Relaxed structures from a DFT study of P on Si's site next to S on C's site in SiC (P63mc); 4H polytype

They can include metastable forms, forms that only their symmetry keeps from distorting, and reference structures, such as a clean host or a free molecule. Many lattices were held, and may come from another functional. Learned potentials proposed many of the starting structures, and made any amorphous part.

A supercell with the defect (47 C, 1 P, 1 S and 47 Si atoms, charge +1), relaxed in r2SCAN:
96
Lattice="9.2337 5.3311 0 -9.2337 5.3311 0 0 5.3311 10.0772" pbc="T T T"
Si -4.588 2.696 0.03
Si -1.566 2.697 0.029
Si 1.5 2.652 0.004
Si -6.184 5.304 0.002
Si -3.078 5.335 0.002
Si 0.03 5.306 0.002
Si 3.081 5.316 0.01
Si 1.579 7.984 0.004
Si -0.005 10.648 0.009
Si -4.815 7.871 0.075
Si -1.341 7.873 0.074
P 6.157 6.074 0.27
C -1.51 2.695 1.915
C 1.539 2.662 1.892
C -6.168 5.334 1.892
C -3.078 5.333 1.89
C 0.011 5.334 1.892
C 3.081 5.33 1.89
C 6.155 5.333 1.922
C -4.636 7.981 1.91
C -1.521 7.981 1.909
C 1.54 7.995 1.892
C 4.587 8.026 1.917
C -0.005 10.661 1.89
Si 0.004 1.783 2.525
Si 1.54 4.436 2.525
Si 4.605 4.437 2.52
Si -4.631 4.455 2.527
Si -1.524 4.455 2.527
Si -6.18 7.095 2.544
Si -3.077 7.1 2.52
Si 0.024 7.096 2.544
Si 3.076 7.115 2.526
Si 6.156 7.157 2.497
Si -1.526 9.768 2.52
Si 1.538 9.767 2.526
C 1.539 4.438 4.417
C -1.536 4.452 4.416
C -6.157 7.106 4.426
C -3.076 7.12 4.404
C 0.003 7.107 4.426
C 3.07 7.101 4.412
C 6.158 7.123 4.408
C -4.614 9.777 4.409
C -1.54 9.777 4.409
C 1.54 9.77 4.418
C 4.615 9.783 4.416
C 0.01 12.432 4.412
Si -3.077 5.35 5.008
Si 0.003 5.331 5.042
Si 3.076 5.329 5.037
Si -7.694 7.996 5.043
Si -4.616 8.002 5.038
Si -1.538 8.002 5.038
Si 1.539 7.996 5.043
Si 4.606 7.993 5.004
Si 7.707 7.993 5.004
Si -3.077 10.678 5.025
Si 0.003 10.66 5.037
Si 3.076 10.662 5.042
C -0.001 5.328 6.932
C -4.613 7.994 6.927
C -1.542 7.995 6.927
C 1.536 7.993 6.929
C 4.597 7.987 6.899
C -6.159 10.658 6.925
C -3.078 10.669 6.918
C 0.003 10.658 6.925
C 3.079 10.659 6.933
C 6.156 10.672 6.899
C -1.519 13.318 6.9
C 1.541 13.324 6.929
Si 6.155 8.874 7.323
Si -1.541 6.218 7.545
Si 3.066 8.883 7.55
Si -4.623 11.542 7.545
Si -1.533 11.542 7.545
Si 4.618 11.548 7.544
Si 0.011 14.214 7.55
Si 1.536 6.217 7.557
Si -6.154 8.883 7.561
Si -3.078 8.896 7.552
Si -0.003 8.884 7.561
Si 1.54 11.549 7.557
C -1.522 6.237 9.445
C -3.078 8.926 9.434
C -4.644 11.519 9.448
C -1.513 11.52 9.448
C 4.601 11.565 9.447
C 1.517 6.213 9.453
C -6.149 8.884 9.453
C -0.005 8.887 9.454
C 3.045 8.872 9.452
S 6.153 8.936 9.477
C 1.558 11.545 9.454
C 0.031 14.205 9.453

A supercell with the defect (47 C, 1 P, 1 S and 47 Si atoms, charge +1), relaxed in HSE06:
96
Lattice="9.2337 5.3311 0 -9.2337 5.3311 0 0 5.3311 10.0772" pbc="T T T"
Si -4.591 2.698 0.029
Si -1.563 2.699 0.027
Si 1.5 2.652 0.003
Si -6.184 5.304 0.001
Si -3.078 5.335 0.001
Si 0.03 5.306 0.002
Si 3.082 5.316 0.009
Si 1.579 7.984 0.004
Si -0.005 10.649 0.008
Si -4.815 7.87 0.074
Si -1.342 7.872 0.073
P 6.157 6.08 0.272
C -1.511 2.694 1.915
C 1.539 2.662 1.892
C -6.168 5.334 1.892
C -3.078 5.333 1.89
C 0.011 5.335 1.892
C 3.081 5.329 1.89
C 6.155 5.334 1.921
C -4.636 7.981 1.91
C -1.521 7.981 1.91
C 1.539 7.994 1.892
C 4.588 8.025 1.917
C -0.004 10.661 1.89
Si 0.004 1.783 2.525
Si 1.54 4.436 2.525
Si 4.605 4.437 2.519
Si -4.63 4.454 2.527
Si -1.525 4.455 2.527
Si -6.179 7.095 2.544
Si -3.077 7.1 2.52
Si 0.024 7.096 2.544
Si 3.075 7.114 2.525
Si 6.156 7.157 2.501
Si -1.526 9.768 2.519
Si 1.538 9.767 2.526
C 1.539 4.438 4.417
C -1.536 4.451 4.416
C -6.157 7.106 4.427
C -3.076 7.12 4.404
C 0.003 7.106 4.426
C 3.07 7.1 4.412
C 6.158 7.123 4.411
C -4.613 9.776 4.408
C -1.54 9.777 4.409
C 1.54 9.769 4.417
C 4.615 9.782 4.416
C 0.011 12.432 4.412
Si -3.077 5.349 5.007
Si 0.003 5.331 5.042
Si 3.076 5.329 5.036
Si -7.694 7.996 5.043
Si -4.616 8.002 5.037
Si -1.538 8.002 5.037
Si 1.539 7.995 5.043
Si 4.605 7.993 5.004
Si 7.708 7.993 5.004
Si -3.077 10.678 5.025
Si 0.003 10.66 5.036
Si 3.076 10.662 5.042
C -0.001 5.328 6.933
C -4.613 7.994 6.927
C -1.542 7.995 6.927
C 1.536 7.993 6.929
C 4.596 7.987 6.899
C -6.159 10.657 6.924
C -3.078 10.669 6.918
C 0.003 10.658 6.925
C 3.079 10.659 6.933
C 6.156 10.672 6.899
C -1.518 13.318 6.9
C 1.541 13.324 6.929
Si 6.155 8.873 7.322
Si -1.541 6.218 7.545
Si -4.624 11.542 7.544
Si -1.533 11.542 7.545
Si 4.618 11.548 7.545
Si 1.536 6.217 7.556
Si -6.154 8.883 7.56
Si -3.078 8.896 7.551
Si -0.003 8.884 7.561
Si 3.066 8.883 7.55
Si 1.54 11.549 7.557
Si 0.011 14.214 7.55
C -1.524 6.237 9.446
C -3.078 8.924 9.434
C -4.644 11.518 9.448
C -1.513 11.519 9.448
C 4.602 11.565 9.448
C 1.517 6.213 9.452
C -6.15 8.885 9.452
C -0.005 8.888 9.454
C 3.045 8.872 9.452
S 6.153 8.938 9.478
C 1.558 11.546 9.453
C 0.031 14.205 9.452

A supercell with the defect (47 C, 1 P, 1 S and 47 Si atoms, charge +1), relaxed in PBEsol:
96
Lattice="9.2337 5.3311 0 -9.2337 5.3311 0 0 5.3311 10.0772" pbc="T T T"
Si -4.594 2.699 0.028
Si -1.559 2.7 0.026
Si 1.501 2.651 0.004
Si -6.184 5.306 0.002
Si -3.078 5.334 0.002
Si 0.03 5.309 0.002
Si 3.081 5.316 0.01
Si 1.578 7.984 0.005
Si -0.005 10.649 0.009
Si -4.816 7.869 0.076
Si -1.341 7.872 0.075
P 6.157 6.064 0.265
C -1.513 2.692 1.913
C 1.539 2.662 1.891
C -6.168 5.333 1.891
C -3.078 5.332 1.89
C 0.01 5.334 1.891
C 3.08 5.329 1.89
C 6.154 5.333 1.92
C -4.635 7.981 1.913
C -1.522 7.981 1.911
C 1.54 7.995 1.892
C 4.589 8.023 1.915
C -0.004 10.661 1.891
Si 0.004 1.782 2.524
Si 1.539 4.435 2.524
Si 4.605 4.435 2.52
Si -4.63 4.454 2.527
Si -1.525 4.455 2.527
Si -6.18 7.094 2.543
Si -3.077 7.101 2.52
Si 0.024 7.096 2.543
Si 3.076 7.113 2.525
Si 6.155 7.157 2.504
Si -1.526 9.766 2.52
Si 1.538 9.766 2.526
C 1.539 4.438 4.416
C -1.536 4.451 4.416
C -6.156 7.106 4.426
C -3.076 7.121 4.404
C 0.004 7.107 4.425
C 3.07 7.1 4.411
C 6.158 7.123 4.411
C -4.613 9.777 4.409
C -1.54 9.777 4.409
C 1.54 9.769 4.417
C 4.616 9.782 4.416
C 0.011 12.432 4.412
Si -3.077 5.35 5.008
Si 0.004 5.331 5.041
Si 3.076 5.329 5.036
Si -7.694 7.996 5.042
Si -4.616 8.002 5.037
Si -1.537 8.002 5.037
Si 1.54 7.996 5.042
Si 4.606 7.994 5.005
Si 7.708 7.994 5.006
Si -3.077 10.677 5.026
Si 0.003 10.66 5.036
Si 3.075 10.662 5.041
C -0.001 5.328 6.931
C -4.614 7.994 6.927
C -1.542 7.995 6.927
C 1.536 7.993 6.929
C 4.595 7.986 6.901
C -6.159 10.657 6.924
C -3.078 10.668 6.917
C 0.003 10.658 6.925
C 3.079 10.659 6.932
C 6.156 10.674 6.9
C -1.517 13.317 6.902
C 1.541 13.324 6.928
Si 6.155 8.874 7.325
Si -1.54 6.218 7.544
Si -4.623 11.541 7.544
Si -1.534 11.541 7.545
Si 4.617 11.549 7.545
Si 1.536 6.218 7.556
Si -6.155 8.883 7.56
Si -3.078 8.895 7.551
Si -0.002 8.884 7.56
Si 3.066 8.883 7.551
Si 1.54 11.549 7.557
Si 0.011 14.215 7.55
C -1.524 6.236 9.446
C -3.077 8.921 9.435
C -4.642 11.516 9.446
C -1.515 11.518 9.446
C 4.603 11.563 9.448
C 1.517 6.213 9.451
C -6.15 8.885 9.451
C -0.004 8.889 9.453
C 3.044 8.873 9.451
S 6.151 8.96 9.489
C 1.559 11.547 9.453
C 0.032 14.207 9.451

A supercell with the defect (47 C, 1 P, 1 S and 47 Si atoms, charge +1), relaxed in RPBE:
96
Lattice="9.2337 5.3311 0 -9.2337 5.3311 0 0 5.3311 10.0772" pbc="T T T"
Si -4.592 2.698 0.028
Si -1.561 2.699 0.027
Si 1.501 2.651 0.004
Si -6.183 5.305 0.002
Si -3.078 5.335 0.002
Si 0.029 5.308 0.002
Si 3.08 5.316 0.009
Si 1.578 7.984 0.004
Si -0.004 10.649 0.009
Si -4.816 7.87 0.075
Si -1.341 7.872 0.074
P 6.157 6.069 0.268
C -1.511 2.693 1.915
C 1.539 2.662 1.891
C -6.168 5.333 1.891
C -3.078 5.332 1.89
C 0.01 5.335 1.891
C 3.08 5.329 1.89
C 6.154 5.33 1.924
C -4.635 7.981 1.913
C -1.522 7.982 1.912
C 1.539 7.995 1.892
C 4.587 8.024 1.917
C -0.004 10.661 1.89
Si 0.005 1.783 2.525
Si 1.539 4.436 2.525
Si 4.605 4.436 2.522
Si -4.63 4.454 2.527
Si -1.525 4.455 2.527
Si -6.18 7.095 2.543
Si -3.077 7.1 2.521
Si 0.024 7.096 2.543
Si 3.075 7.113 2.525
Si 6.155 7.156 2.502
Si -1.526 9.767 2.521
Si 1.538 9.767 2.526
C 1.539 4.438 4.416
C -1.536 4.451 4.416
C -6.157 7.106 4.426
C -3.076 7.121 4.405
C 0.003 7.107 4.425
C 3.07 7.1 4.412
C 6.158 7.122 4.41
C -4.614 9.777 4.409
C -1.54 9.777 4.41
C 1.54 9.769 4.417
C 4.616 9.783 4.416
C 0.011 12.432 4.412
Si -3.077 5.349 5.008
Si 0.004 5.331 5.041
Si 3.076 5.329 5.037
Si -7.694 7.996 5.042
Si -4.616 8.002 5.038
Si -1.537 8.002 5.038
Si 1.539 7.996 5.042
Si 4.606 7.994 5.004
Si 7.708 7.994 5.005
Si -3.077 10.678 5.026
Si 0.003 10.66 5.037
Si 3.075 10.662 5.041
C -0.001 5.328 6.931
C -4.614 7.994 6.927
C -1.542 7.995 6.927
C 1.536 7.993 6.929
C 4.594 7.986 6.901
C -6.159 10.657 6.924
C -3.078 10.669 6.917
C 0.003 10.657 6.925
C 3.078 10.659 6.932
C 6.156 10.674 6.9
C -1.517 13.317 6.902
C 1.542 13.324 6.929
Si 6.155 8.874 7.324
Si -1.54 6.218 7.544
Si -4.623 11.541 7.544
Si -1.534 11.541 7.545
Si 4.617 11.549 7.544
Si 1.536 6.217 7.556
Si -6.154 8.883 7.56
Si -3.078 8.896 7.551
Si -0.002 8.884 7.561
Si 3.066 8.883 7.55
Si 1.54 11.549 7.557
Si 0.011 14.215 7.55
C -1.52 6.235 9.443
C -3.078 8.923 9.434
C -4.642 11.517 9.446
C -1.515 11.518 9.445
C 4.599 11.562 9.445
C 1.518 6.213 9.451
C -6.15 8.884 9.451
C -0.005 8.888 9.453
C 3.044 8.874 9.45
S 6.152 8.955 9.486
C 1.558 11.546 9.452
C 0.032 14.207 9.451
